First-principles data

- Ta-Cu-Al compound TaCuAl$_2$ (I4/mmm, no. 139), on the lattice of TaTiAl2: PBE mean density of states in a window of roughly ±0.2 eV centred on E$_F$ 1.218 states/eV per atom, mean Fermi speed 2.609 10⁵ m/s
- TiGeSi (F222), +1% biaxial strain in the (001) plane: PBE mean density of states in a window of roughly ±0.2 eV centred on E$_F$ 0.354 states/eV per atom, strain energy 2.182 meV atom⁻¹, average of the two in-plane principal stresses (tension taken as positive) 2.440 GPa
- Hf$_4$VC$_5$ (hafnium vanadium carbide) (I4/mmm, no. 139): PBEsol mean density of states in a window of roughly ±0.2 eV centred on E$_F$ 0.281 states/eV per atom
- B2 TaRu (Pm-3m): PBE mean density of states in a window of roughly ±0.2 eV centred on E$_F$ 1.529 states/eV per atom, mean Fermi speed 3.405 10⁵ m/s
- ZrTi$_3$Si$_2$Ge$_2$ (Pm, no. 6), -0.8% biaxial strain in the (010) plane: PBE mean density of states in a window of roughly ±0.2 eV centred on E$_F$ 0.435 states/eV per atom, strain energy 1.707 meV atom⁻¹, average of the two in-plane principal stresses (tension taken as positive) -2.062 GPa
- zirconium nitride (ZrN) (P6$_3$/mmc, no. 194), +1.5% biaxial strain in the (0001) plane: LDA mean density of states in a window of roughly ±0.2 eV centred on E$_F$ 0.244 states/eV per atom, strain energy 9.944 meV atom⁻¹, average of the two in-plane principal stresses (tension taken as positive) 9.108 GPa
- CaGa$_2$C$_2$ (calcium gallium carbide) (P2/m, no. 10): r²SCAN+rVV10 mean density of states in a window of roughly ±0.2 eV centred on E$_F$ 0.296 states/eV per atom
- NbPtS$_4$ (niobium platinum sulfide) (C2/m, no. 12), at 0.5 GPa: MS2 mean density of states in a window of roughly ±0.2 eV centred on E$_F$ 0.612 states/eV per atom
- fluorite-type AuGa$_2$: PW91+SOC mean density of states in a window of roughly ±0.2 eV centred on E$_F$ 0.334 states/eV per atom, mean Fermi speed 10.55 10⁵ m/s
- HfSnS2Te2 (P3m1): optB88-vdW mean density of states in a window of roughly ±0.2 eV centred on E$_F$ 0.268 states/eV per atom
- cubic Laves phase ZrZn$_2$, -2% uniaxial strain along [001]: PBEsol mean density of states in a window of roughly ±0.2 eV centred on E$_F$ 1.213 states/eV per atom, strain energy 3.703 meV atom⁻¹
- δ-AuSn (P63/mmc), +1.5% shear strain between [0001] and [11-20]: optB86b-vdW mean density of states in a window of roughly ±0.2 eV centred on E$_F$ 0.328 states/eV per atom, mean Fermi speed 11.37 10⁵ m/s, strain energy 0.395 meV atom⁻¹, shear stress τ 0.381 GPa
- Mo-Pt compound MoPt$_9$ (P$\bar{6}$m2, no. 187): PBEsol mean density of states in a window of roughly ±0.2 eV centred on E$_F$ 1.423 states/eV per atom
- Ti$_2$IrPtSi$_4$ (titanium iridium platinum silicide) (Pm, no. 6), +0.75% shear strain between [010] and [100]: PBEsol mean density of states in a window of roughly ±0.2 eV centred on E$_F$ 0.448 states/eV per atom, strain energy 0.144 meV atom⁻¹, shear stress τ 0.434 GPa
- NiO, sheet, +1% biaxial strain in its plane: PW91 mean density of states in a window of roughly ±0.2 eV centred on E$_F$ 0.662 states/eV per atom, spin polarization ratio near the Fermi energy -48.41 %, maximum atom-resolved spin moment 0.977 μB
- Au-Cu-In-Bi compound Au$_2$Cu$_2$InBi (I4mm, no. 107): revTPSS mean density of states in a window of roughly ±0.2 eV centred on E$_F$ 0.341 states/eV per atom
- SRO (SrRuO$_3$) (Imma, no. 74), +1.5% biaxial strain in the (001) plane: PBEsol mean density of states in a window of roughly ±0.2 eV centred on E$_F$ 0.464 states/eV per atom, spin polarization ratio near the Fermi energy -30.42 %, maximum atom-resolved spin moment 0.968 μB, strain energy 4.310 meV atom⁻¹, average of the two in-plane principal stresses (tension taken as positive) 3.978 GPa [experiment: unstrained SrRuO3 (perovskite, Pnma): ordered moment = 1.4 μB (for Ru, neutron diffraction)]
- Pb$_2$BiNbO$_6$ (lead bismuth niobium oxide) (P4/mmm, no. 123): vdW-DF-C09 mean density of states in a window of roughly ±0.2 eV centred on E$_F$ 0.180 states/eV per atom
- RuOCl$_2$, two-dimensional (2D) nanosheet: PBEsol mean density of states in a window of roughly ±0.2 eV centred on E$_F$ 0.255 states/eV per atom
- TaMoS$_4$ (tantalum molybdenum sulfide) (P$\bar{6}$m2, no. 187), -3.6% biaxial strain in the (0001) plane: PBE mean density of states in a window of roughly ±0.2 eV centred on E$_F$ 0.387 states/eV per atom
- Ti-Ta-Al compound TiTaAl$_6$ (C2/m, no. 12), +2% biaxial strain in the (001) plane: PBE mean density of states in a window of roughly ±0.2 eV centred on E$_F$ 0.296 states/eV per atom
- Co$_2$VSi$_6$ (cobalt vanadium silicide) (P$\bar{3}$m1, no. 164): PBE mean density of states in a window of roughly ±0.2 eV centred on E$_F$ 0.391 states/eV per atom
- AgNiAsBr (R3m, no. 160), at 4.5 GPa: PBEsol mean density of states in a window of roughly ±0.2 eV centred on E$_F$ 0.609 states/eV per atom, mean Fermi speed 3.498 10⁵ m/s
- W3Re (Immm), +1.5% uniaxial strain along [001]: PBEsol mean density of states in a window of roughly ±0.2 eV centred on E$_F$ 0.636 states/eV per atom, mean Fermi speed 6.202 10⁵ m/s, strain energy 4.410 meV atom⁻¹, applied uniaxial stress (σ > 0 for tension) 6.100 GPa